Compound & System & Method & Remark & Initial-state energy E_IS referenced to the isolated neutral passivated dangling bond and H2O(g) [eV] \\
\hline
a Si dangling bond (backed by three Si) near the interface of HfO2/SiO2 on Si(001) & 0.6 Å into the Si from interface 4, the lower (001) face of Si against SiO2, total charge 0, reaction: Si-H + H2O → Si-OH + H2 & r2SCAN & one path at one site in one model; an end point may not be fully relaxed; the path dips below its start; not checked against measurements & 0.23 \\